* Y diffusion along the Σ11 (113)[1-10] symmetric tilt grain boundary in fcc Ir: RPBE (remark: the same calculation in r2SCAN missed its lab check) Q ∥ [1-10] (incl. any defect formation) 3.28 eV, Q ∥ [33-2] (incl. any defect formation) 3.88 eV, activation energy difference relative to bulk diffusion, along the easiest direction -0.18 eV, Q_gb,min − Q_bulk + E_seg -1.35 eV
* Ta grain boundary diffusion along the Σ9 (221)[1-10] symmetric tilt boundary in fcc Rh: r2SCAN (remark: this method missed its lab check) Q ∥ [1-10] (incl. any defect formation) 2.65 eV, Q ∥ [11-4] (incl. any defect formation) 2.74 eV, activation energy difference relative to bulk diffusion, along the easiest direction -1.06 eV, Q_gb,min − Q_bulk + E_seg -1.27 eV
* Re diffusion along the coincidence interface of Mo(110) with β-Si3N4(0001), matched at 15:2 surface cells, rotated by 19.5°, Si3N4 strained by 3.6% and 1.5%: PBEsol (remark: the same calculation in r2SCAN missed its lab check; an idealized interface) Q ∥ [-111] (incl. any defect formation) 4.09 eV, Q ∥ [1-12] (incl. any defect formation) 4.09 eV, activation energy difference relative to bulk diffusion, along the easiest direction -0.22 eV, Q_gb,min − Q_bulk + E_seg -0.67 eV
* Al diffusion along the Σ13 (31-40)[0001] symmetric tilt grain boundary in hcp Ru: RPBE (remark: the same calculation in r2SCAN missed its lab check) Q ∥ [0001] (incl. any defect formation) 2.60 eV, Q ∥ [5-720] (incl. any defect formation) 2.69 eV, activation energy difference relative to bulk diffusion, along the easiest direction -1.83 eV, Q_gb,min − Q_bulk + E_seg -2.52 eV
* Ar diffusion along the coincidence interface of Rh(111) with Al-terminated α-Al2O3(0001), matched at 3:1 surface cells, rotated by 30°, Al2O3 strained by -2.2% and -2.2%: RPBE (remark: the same calculation in r2SCAN missed its lab check; an idealized interface; the cell's two interfaces act on each other across the thin layer) Q ∥ [-101] (incl. any defect formation) 2.07 eV, Q ∥ [1-21] (incl. any defect formation) 2.07 eV, activation energy difference relative to bulk diffusion, along the easiest direction -0.47 eV, Q_gb,min − Q_bulk + E_seg -3.18 eV
* C diffusion along the coincidence interface of Cu(111) with two sheets of graphene, matched at 12:13 surface cells, rotated by 16.1°, graphene strained by -1.5% and -1.5%: r2SCAN+rVV10 (remark: the same calculation in r2SCAN missed its lab check; an idealized interface) Q ∥ [-101] (incl. any defect formation) 0.36 eV, Q ∥ [1-21] (incl. any defect formation) 0.36 eV, activation energy difference relative to bulk diffusion, along the easiest direction -0.82 eV, Q_gb,min − Q_bulk + E_seg -1.07 eV
* Th diffusion along the coherent interface of Ir(111) with Ru(0001), matched at 1:1 surface cells, rotated by 0°, Ru strained by 0.5% and 0.5%: RPBE (remark: the same calculation in r2SCAN missed its lab check; an idealized interface) Q ∥ [-101] (incl. any defect formation) 2.90 eV, Q ∥ [1-21] (incl. any defect formation) 2.90 eV, activation energy difference relative to bulk diffusion, along the easiest direction 0.04 eV, Q_gb,min − Q_bulk + E_seg 0.06 eV
* in-plane Ge diffusion at the Cu(111)/TiN(111) coincidence interface (Ti-terminated TiN), matched at 4:3 surface cells, rotated by 30°, TiN strained by -2.4% and -2.4%: r2SCAN (remark: this method missed its lab check; an idealized interface) Q ∥ [-101] (incl. any defect formation) 1.43 eV, Q ∥ [1-21] (incl. any defect formation) 1.43 eV
* diffusion of H atoms along the Σ5 (210) symmetric tilt grain boundary ([001] tilt axis) in bcc Nb: PBEsol (remark: the same calculation in r2SCAN missed its lab check) Q ∥ [001] (incl. any defect formation) 0.20 eV, Q ∥ [1-20] (incl. any defect formation) 0.35 eV, activation energy difference relative to bulk diffusion, along the easiest direction 0.05 eV, Q_gb,min − Q_bulk + E_seg -0.04 eV
* F diffusion along the coincidence interface of Rh(111) with Si-terminated 3C-SiC(111), matched at 4:3 surface cells, rotated by 30°, SiC strained by 0.7% and 0.7%: RPBE (remark: the same calculation in r2SCAN missed its lab check; an idealized interface) Q ∥ [-101] (incl. any defect formation) 2.21 eV, Q ∥ [1-21] (incl. any defect formation) 2.21 eV, activation energy difference relative to bulk diffusion, along the easiest direction -0.11 eV, Q_gb,min − Q_bulk + E_seg -2.29 eV
* O diffusion along the Σ9 (114)[1-10] symmetric tilt grain boundary in bcc W: r2SCAN (remark: this method missed its lab check) Q ∥ [1-10] (incl. any defect formation) 0.99 eV, Q ∥ [22-1] (incl. any defect formation) 3.11 eV, activation energy difference relative to bulk diffusion, along the easiest direction 0.83 eV, Q_gb,min − Q_bulk + E_seg -2.31 eV